Simulation summary

Calculations on Ba3In2Sn2 (No. 71) with r2SCAN meta-GGA yield a net magnetization of 0.00 Bohr magnetons per atom. Calculations on corderoite (Hg3S2Cl2) (No. 199) with DFT (PBE) yield a net magnetization of 0.00 Bohr magnetons per atom. Calculations on NbBS (No. 187) with r²SCAN+rVV10 yield a net magnetization of 0.00 Bohr magnetons per atom. With r²SCAN+U, we obtain for MnFeO3 (No. 33) a net magnetization of 0.00 Bohr magnetons per atom. With r2SCAN meta-GGA, we obtain for Ra2BaWO6 (No. 87) a net magnetization of 0.00 Bohr magnetons per atom. With r²SCAN+rVV10, we obtain for Tl2ZnBr4 (No. 19) a net magnetization of 0.00 Bohr magnetons per atom. Calculations on Li2BaGe2 (I4/mmm) with r2SCAN meta-GGA yield a net magnetization of 0.00 Bohr magnetons per atom. Calculations on Lu2Hf3O9 (No. 8) with DFT (PBE) yield a net magnetization of 0.00 Bohr magnetons per atom. Calculations on NiScO3 (No. 146) with r2SCAN meta-GGA yield a net magnetization of 0.20 Bohr magnetons per atom. With r²SCAN+U, we obtain for TlFeO2 (No. 46) a net magnetization of 0.00 Bohr magnetons per atom. With DFT (PBE), we obtain for Cs2FeF6 (I4/mmm) a net magnetization of 0.22 Bohr magnetons per atom. With r2SCAN meta-GGA, we obtain for Ga2(PO4)F3 (No. 146) a net magnetization of 0.00 Bohr magnetons per atom. With r²SCAN+U, we obtain for Cr2F5 (C2/c) a net magnetization of 0.00 Bohr magnetons per atom. With PBE0, we obtain for RbSiF5 (No. 62) a net magnetization of 0.00 Bohr magnetons per atom. Calculations on NiOsSb4 (No. 10) with r2SCAN meta-GGA (remark: the magnetic order is undecided) yield a net magnetization of 0.00 Bohr magnetons per atom. Calculations on NiTe3 (No. 167) with r²SCAN+rVV10 yield a net magnetization of 0.00 Bohr magnetons per atom.